Formula	Symmetry	System	Functional	Remark	Metastable (0/−1) CTL above the VBM [eV]
o-HfO2	Pca21, no. 29	Al–Al complex (Al(Hf)–Al(Hf))	r2SCAN	the host may rearrange around Al_Hf–Al_Hf(0)	0.93